Calculated properties

Formula & Space group & System & Method & Result \\
\hline
Cd1 Cl8 Pb2 Sn1 & P2/m & - & r2SCAN+rVV10 & calculated band gap 2.95 eV \\
Ir1 Pd3 Se8 & R$\bar{3}$m & 193Ir Mössbauer spectrum & r2SCAN+rVV10 & isomeric shift of iridium referred to Ir metal -0.49 mm/s \\
Ba2 Cr2 Cs1 F11 & I4/mmm & - & r2SCAN+U & average on-site plus induced spin moment μ$_s$ per Cr 3 μ_B \\
Hf1 Sc2 Se4 & C2/m & - & DFT-HSE06 & calculated band gap 0.00 eV \\